DFT results

Within GGA-PBE, TaPd in P4/nmm is found to have a resistivity times mean free path, ρλ (in the basal plane) of 9.973 10⁻¹⁶ Ω m² and a resistivity times mean free path, ρλ (along c) of 19.06 10⁻¹⁶ Ω m².
Within GGA-PBEsol, MoNi in P-6m2 is found to have a resistivity times mean free path, ρλ (in the basal plane) of 5.221 10⁻¹⁶ Ω m² and a resistivity times mean free path, ρλ (along c) of 6.528 10⁻¹⁶ Ω m².
3R-TaSe2 in R3m was studied in PBE+D3(BJ), where its resistivity times mean free path, ρλ (in the basal plane) equals 11.82 10⁻¹⁶ Ω m² and its resistivity times mean free path, ρλ (along c) equals 111.9 10⁻¹⁶ Ω m².
Within GGA-PBE, Ti2Cd in I4/mmm is found to have a resistivity times mean free path, ρλ (in the basal plane) of 15.80 10⁻¹⁶ Ω m² and a resistivity times mean free path, ρλ (along c) of 29.60 10⁻¹⁶ Ω m².
Within GGA-PBE, L10 CoPt in P4/mmm (spins alternating (001) planes) is found to have a resistivity times mean free path, ρλ (in the basal plane) of 7.717 10⁻¹⁶ Ω m², a resistivity times mean free path, ρλ (along c) of 10.07 10⁻¹⁶ Ω m² and an energy relative to the ferromagnetic start of 34.08 meV per Co atom.
Within GGA-PBEsol, TiWN in P3m1 (on the lattice of TiWC) is found to have a resistivity times mean free path, ρλ (in the basal plane) of 10.17 10⁻¹⁶ Ω m² and a resistivity times mean free path, ρλ (along c) of 9.089 10⁻¹⁶ Ω m².
Within GGA-PBEsol, Re2Al in I4/mmm (on the lattice of Au2Al) is found to have a resistivity times mean free path, ρλ (in the basal plane) of 11.80 10⁻¹⁶ Ω m² and a resistivity times mean free path, ρλ (along c) of 8.377 10⁻¹⁶ Ω m².
NiTi3 in R-3m was studied in GGA-PBEsol, where its resistivity times mean free path, ρλ (in the basal plane) equals 6.643 10⁻¹⁶ Ω m² and its resistivity times mean free path, ρλ (along c) equals 17.12 10⁻¹⁶ Ω m².
Within GGA-PBE, Hf2CN in R-3m is found to have a resistivity times mean free path, ρλ (in the basal plane) of 10.23 10⁻¹⁶ Ω m² and a resistivity times mean free path, ρλ (along c) of 10.93 10⁻¹⁶ Ω m².